Ta5Sb (Cmmm) was studied in DFT (LDA), where its formation energy per atom equals -0.02 eV per atom.
Ag2BiSbS2Cl4 (Amm2) was studied in DFT (LDA), where its formation energy per atom equals -0.87 eV per atom.
TiTe3 (P2_1/m) was studied in WC (remark: doubtful: it includes the strain energy of another functional's geometry), where its formation energy per atom equals -0.52 eV per atom.
Within r2SCAN+SOC, Nb4AlSn (I422) is found to have a formation energy per atom of -0.08 eV per atom.
Within WC, Cs2CoSeSF (Cm) (remark: doubtful: it includes the strain energy of another functional's geometry) is found to have a formation energy per atom of -1.24 eV per atom.
NbCu3Al (Cmcm) was studied in optB88-vdW (remark: doubtful: it includes the strain energy of another functional's geometry), where its formation energy per atom equals -0.06 eV per atom.
Within MACE-MPA-0 (machine-learned potential), Fe5Pt4Pd (Pmmm) is found to have a formation energy per atom of -0.20 eV per atom.
K2AcBiTe4 (P2/m) was studied in DFT-PBEsol, where its formation energy per atom equals -1.01 eV per atom.
Within RPA@r2SCAN, RhNi3Al4 (P4/mmm) is found to have a formation energy per atom of -0.72 eV per atom.
ordered Rb0.5Cs2.5As (P3m1) was studied in DFT-r2SCAN, where its formation energy per atom equals -0.40 eV per atom.
mu-phase Ta6Ni7 was studied in N12, where its formation energy per atom equals -0.23 eV per atom.
Te3Bi4 (R-3m) was studied in PET-MAD-S 1.6 (machine-learned potential) (remark: doubtful: it includes the strain energy of another functional's geometry), where its formation energy per atom equals -0.20 eV per atom.
Within DFT-PBEsol, SrCa2In2As4 (P1) (ordered P1 structure) is found to have a formation energy per atom of -0.78 eV per atom.
Y2Co5P2 (P4/mmm) was studied in DFT-PBEsol, where its formation energy per atom equals -0.61 eV per atom.
ZrTiS6 (P-1) was studied in rVV10, where its formation energy per atom equals -1.25 eV per atom.
BaSrCa4O6 (C2/m) was studied in DFT-PBEsol, where its formation energy per atom equals -2.88 eV per atom.
CrCo2CuN (P4/mmm) was studied in DFT-r2SCAN (remark: doubtful), where its formation energy per atom equals -0.03 eV per atom.
Pt6Mn5Al (C2/m) was studied in DFT-HSE06 (remark: not the ground state; doubtful: it includes the strain energy of another functional's geometry), where its formation energy per atom equals -0.64 eV per atom.
Nb2WSi3C6 (P3m1) was studied in DFT-HSE06 (remark: doubtful: it includes the strain energy of another functional's geometry), where its formation energy per atom equals 0.04 eV per atom.
VPt4 (C2/m) was studied in rMS-RPBEl (remark: doubtful: it includes the strain energy of another functional's geometry), where its formation energy per atom equals -0.42 eV per atom.
ordered BaCa2Si1.5Ge0.5O7 (Pm) was studied in MACE-MPA-0 (machine-learned potential), where its formation energy per atom equals -3.00 eV per atom.
CrNi2AuN (P4/mmm) was studied in DFT-r2SCAN (remark: not the ground state; doubtful), where its formation energy per atom equals -0.18 eV per atom.
Within DFT-r2SCAN, Hf4CN3 (C2/c) is found to have a formation energy per atom of -1.84 eV per atom.
Within MS0, Co5Ga (Cmmm) (FM ordering) (remark: doubtful: it includes the strain energy of another functional's geometry) is found to have a formation energy per atom of -0.28 eV per atom.
ordered Mg0.125Hg0.875S0.5Se0.5 (P3m1) was studied in DFT (LDA) (remark: doubtful: it includes the strain energy of another functional's geometry), where its formation energy per atom equals -0.33 eV per atom.
Within SevenNet-0+D3(BJ) (machine-learned potential), C8H4F2O2 (C2/c) (remark: doubtful: it relaxed to a cell whose proportions differ from the given one's by over 8%) is found to have a formation energy per atom of -0.32 eV per atom.
Within DFT-r2SCAN, Y2PtZn (P4/mmm) is found to have a formation energy per atom of -0.87 eV per atom.
Within rev-vdW-DF2, Pd3Au2Sn3 (R-3m) (remark: doubtful: it includes the strain energy of another functional's geometry) is found to have a formation energy per atom of -0.06 eV per atom.
In experiments on TaS2 (hexagonal), the formation enthalpy is -354 kJ/mol (298 K). TaS2 (Pa-3) was studied in r2SCAN+D3(BJ), where its formation energy per atom equals -0.86 eV per atom.
Within DFT-PBEsol, Ta2TiO6 (C2/m) (C2/m ordering, 33% unlike pairs) (remark: doubtful) is found to have a formation energy per atom of -2.87 eV per atom.
Within PET-OMAD-S (machine-learned potential), ordered GaSe0.25S0.75 (Cmmm) is found to have a formation energy per atom of -0.41 eV per atom.
Within DFT (LDA), SnZnSe2 (P6_3mc) (remark: doubtful: it includes the strain energy of another functional's geometry) is found to have a formation energy per atom of -0.37 eV per atom.